Crystal & Space group & Functional & Resistivity times mean free path along worst axis [×10⁻¹⁶ Ω m²] \\
\hline
La8PtGe5 & I-4 & r2SCAN & 354 \\